{"compound": "bare, unpassivated (110) RuAl", "system": "intact adsorbed SiHCl3, coverage 1.00 per nm²", "method": "r2SCAN on r2SCAN+rVV10 geometries", "remark": "at best metastable, as a reacted form is lower", "work function after adsorption [eV]": 4.17}
{"compound": "pristine Mo(110)", "system": "intact adsorbed 3-hexyne, coverage 0.89 per nm²", "method": "r2SCAN on r2SCAN+rVV10 geometries", "work function after adsorption [eV]": 3.86}